Calculated properties

| crystal | case | functional | remark | result |
|---|---|---|---|---|
| reaction Ru(chd)(CO)3* → Ru(cyclo[CH2CHCHCHCHCH])(CO)3* + H* on Ru(0001) precovered with 10.1 O per nm² | 1.59 nm² cell, chd: 1,3-cyclohexadiene | rev-vdW-DF2 | this method missed its lab check on clean surfaces' barriers | activation barrier from the adsorbed reactant 1.21 eV; reverse activation barrier from the separately adsorbed products 0.90 eV; energy of the transition state relative to the gas-phase reactant -0.30 eV |
| dissociation of adsorbed Mo(CH3NCH2) into Mo* and CH3NCH2* on Mo(110) | - | r2SCAN+rVV10//rev-vdW-DF2 | the same calculation in rev-vdW-DF2 missed its lab check | activation barrier from the adsorbed reactant 0.50 eV |